First-principles data

| crystal | functional | valence band offset of Bi0.5La0.5LuO3 with respect to Ba0.5Sr0.5Zr0.5Hf0.5O3 [eV] | calculated energy gap of Bi0.5La0.5LuO3 [eV] | calculated energy gap of Ba₀.₅Sr₀.₅Zr₀.₅Hf₀.₅O₃ [eV] |
|---|---|---|---|---|
| junction between Bi0.5La0.5LuO3 and Ba0.5Sr0.5Zr0.5Hf0.5O3, pseudomorphic on Bi0.5La0.5LuO3(001) | a dielectric-dependent hybrid+SOC | 1.12 | 3.99 | 5.71 |